a-SiO2 (4.1 OH/nm²), O atom (in C6H15O3Si; bonded to C and Si; one of 2 alike) of the adsorbed product of the step O-H* + Si(OEt)4 → O-Si(OEt)3* + EtOH, coverage 0.69 per nm² | PBEsol ΔSCF on r2SCAN+rVV10 geometries (remark: its lab check passed, but had no case like this; one small patch, and a learned potential made the glass; the surface is metastable, as it has a lower form; the product may have lower forms) | O 1s binding energy (referenced to the vacuum level of the adsorbate-free surface, calibrated to one measured line): 537.81 eV | ΔE_B(O 1s) relative to the substrate line: -0.35 eV